Computed values

We ran DFT (PBEsol) on Nb3WNi4Si4 [Pm] and found that its average distance from the Ni site to its 4 nearest neighbors is 2.295 Å. When NiHgO2 [P2_1/c, monoclinic] is calculated with DFT (PBEsol), the average distance from the Ni site to its 4 nearest neighbors is 1.853 Å.